When an O atom (bonded to C and Ti; one of 3 alike) of intact adsorbed Ti(OMe)4 on amorphous SiO2 with a surface OH density of 4.1 nm⁻² (adsorbate coverage of 0.69 per nm²) is calculated with PBEsol ΔSCF on r2SCAN+rVV10 geometries (remark: its lab check passed, but had no case like this; one small patch, and a learned potential made the glass; the surface is metastable, as it has a lower form), the O 1s core-level binding energy (CLBE, from the surface's pre-adsorption vacuum level, aligned to one measured peak) is 537.23 eV and the O 1s binding energy shift relative to the substrate peak is -0.94 eV.
When a surface O atom (bonded to 3 Al; 3.0 Å below the adsorbate-free surface's top heavy atom) beside reacted SiMe3Cl (split into C3H9Si (on O) and Cl (with no bond to the surface)) on amorphous Al2O3 with 7.2 OH per nm² (coverage 0.90 per nm²) is calculated with PBEsol ΔSCF on r2SCAN+rVV10 geometries (remark: its lab check passed, but had no case like this; one small patch, and a learned potential made the glass; the surface is metastable, as it has a lower form; other products may be lower), the O 1s core-level binding energy (CLBE, from the surface's pre-adsorption vacuum level, aligned to one measured peak) is 535.73 eV and the O 1s binding energy shift relative to the substrate peak is -0.31 eV.
We ran r2SCAN ΔSCF on r2SCAN+rVV10 geometries on an O atom (bonded to H and C; accepting an H bond from O) of intact adsorbed hexafluoroacetylacetone (enol) on (-111)-oriented monoclinic HfO2 after surface hydroxylation (2.3 × 10¹⁴ terminal and 2.3 × 10¹⁴ bridging OH groups/cm²) (adsorbate coverage of 0.76 per nm²) (remark: its lab check passed, but had no case like this; at best metastable, as a reacted form is lower; a bond of the surface opens) and found that its O 1s core-level binding energy (CLBE, from the surface's pre-adsorption vacuum level, aligned to one measured peak) is 538.76 eV, its O 1s binding energy shift relative to the substrate peak is 3.55 eV, its ΔBE_initial(O 1s) vs. substrate peak is 1.96 eV and its ΔBE_final(O 1s) vs. substrate peak is 1.59 eV.